First-principles data

According to r²SCAN with HSE06 band edges, a Cr antisite on the Mg site in magnesium chromate (Cmcm) has a transition level ε(2+/+) measured from the VBM of 0.55 eV, a transition level ε(2+/+) measured down from the CBM of 3.24 eV, a transition level ε(+/0) measured from the VBM of 2.92 eV and a transition level ε(+/0) measured down from the CBM of 0.87 eV.
At the PBE0 level, Ge on Zr's site next to Y on Zr's site in monoclinic ZrO2 (P21/c) shows a complex binding energy for Ge<sub>Zr</sub><sup>+</sup> + Y<sub>Zr</sub><sup>-</sup> -> (Ge<sub>Zr</sub>–Y<sub>Zr</sub>)<sup>0</sup> (energy cost of separating the pair) of 0.62 eV, a complex binding energy for Ge<sub>Zr</sub><sup>0</sup> + Y<sub>Zr</sub><sup>-</sup> -> (Ge<sub>Zr</sub>–Y<sub>Zr</sub>)<sup>-</sup> (energy cost of separating the pair) of 0.30 eV and a complex binding energy for Ge<sub>Zr</sub><sup>2-</sup> + Y<sub>Zr</sub><sup>-</sup> -> (Ge<sub>Zr</sub>–Y<sub>Zr</sub>)<sup>3-</sup> (energy cost of separating the pair) of -0.22 eV.
According to r²SCAN+rVV10 with HSE06 band edges, Mo vacancy in Cu2MoS4 (P-42m) has an E<sub>ZPL</sub> (electron capture, initial charge +1) of 1.53 eV, a reorganisation energy λ for electron capture by a centre of charge +1 of 0.05 eV, a PL band maximum ħω_max for radiative capture of a CBM electron in charge state +1 of 1.48 eV and a free-to-bound emission linewidth at 300 K (electron capture in charge state +1) of 0.12 eV.
According to DD-RSH-CAM, a N monovacancy in ordered Ga<sub>0.5</sub>Al<sub>0.5</sub>N (Pmc2<sub>1</sub>) (2b (0.5, 0.34, 0.87)) (remark: further charges may be stable) has a transition level ε(0/-) measured from the VBM of 4.65 eV and a transition level ε(0/-) measured down from the CBM of 0.37 eV.